DFT results

We ran DFT-PBE on the (11-20) surface of GaAl4P3Sb2 [R3m] (4.1 Å film) (remark: doubtful: it includes the strain energy of another functional's geometry) and found that its surface energy σ is 0.47 J/m².

When the (10-11) surface of trigonal Te [P3121] (14.8 Å film) is calculated with revPBE (remark: doubtful: it includes the strain energy of another functional's geometry), the surface energy σ is 0.35 J/m².

We ran DFT-PBEsol on the (100) surface of rutile VO2 [P42/mnm] (9.1 Å film) (remark: doubtful) and found that its surface energy σ is 0.71 J/m².

We ran DFT-PBEsol on the (101) surface of Zr2Ir [I4/mcm] (8.5 Å thin film) and found that its surface energy σ is 1.98 J/m².

We ran MACE-MPA-0 (machine-learned potential) on the (11-20) surface of anti-CdI2-type Ti2O [P-3m1] (6.0 Å film) and found that its surface energy σ is 1.83 J/m².

We ran SCAN on the (10-10) surface of ZrTa2C3 [P-3m1] (11.0 Å thin film) (remark: doubtful: it includes the strain energy of another functional's geometry) and found that its surface energy σ is 3.73 J/m².

When the (010) surface of ZrP2 (zirconium diphosphide) [Pnma] (5.3 Å thin film) is calculated with DFT-PBE, the surface energy σ is 1.17 J/m².

We ran DFT (LDA) on the (110) surface of B1 hafnium mononitride (19.3 Å thin film) (remark: doubtful: it includes the strain energy of another functional's geometry) and found that its surface energy σ is 3.24 J/m².

When the (100) surface of α-cristobalite-like CO2 [P41212] (6.0 Å film) is calculated with DFT-r2SCAN, the surface energy σ is -0.63 J/m².

When the (11-20) surface of CuPt-ordered In0.5Al0.5P (6.0 Å thin film) is calculated with PET-MAD-S 1.6 (machine-learned potential), the surface energy σ is 0.87 J/m².

When the (100) surface of PtNiGeSi [Pmn2_1] (7.1 Å thin film) is calculated with DFT-PBE (remark: doubtful: it includes the strain energy of another functional's geometry), the surface energy σ is 1.42 J/m².

When the (010) surface of Al5InP6 [Cm] (17.6 Å thin film) is calculated with DFT-r2SCAN (remark: doubtful: it includes the strain energy of another functional's geometry), the surface energy σ is 1.04 J/m².